Calculated properties

harmonic transition-state theory on rev-vdW-DF2 predicts that the CH$_3$CH(CH$_3$)OH* → CH$_3$CH(CH$_3$)O* + H* step on the (0001) facet of Ru precovered with 0.6 p-cymene per nm² (1.59 nm² cell, cymene: p-cymene) (remark: this method missed its lab check on clean surfaces' barriers; any barrier to entering the layer is left out; may be too fast, as any rise to the separated fragments isn't counted) has a decadic logarithm of the reactive sticking coefficient at 300 °C in the absence of blocking by the layer of -0.6.
harmonic transition-state theory on optB88-vdW//rev-vdW-DF2 predicts that the elementary step MoOCl$_4$* → MoOCl$_3$* + Cl* on CH$_3$-covered Mo(321) with 7.2 preadsorbed CH$_3$ per nm² (lateral cell area: 1.11 nm²) (remark: the same calculation in rev-vdW-DF2 missed its lab check on clean surfaces' barriers; the saddle has no imaginary mode on a rigid slab; the layer rearranges into a higher form than its reference, and a lower one may exist; the search may have missed a lower arrangement of the layer; any barrier to entering the layer is left out; may be too fast, as any rise to the separated fragments isn't counted) has a decadic logarithm of the reactive sticking coefficient at 300 °C in the absence of blocking by the layer of 0.0.